Calculations on the (100) surface of RhCo2 (P4/nmm) (5.2 Å film) with r2SCAN yield a work function of 4.51 eV. With HSE06, we obtain for S incorporated on the Te sublattice in tetragonal InCuSiTe4 (I-4) (1/20 substitution) a calculated widest gap near the Fermi level of 1.862 eV and a calculated gap between filled and empty levels of 1.862 eV.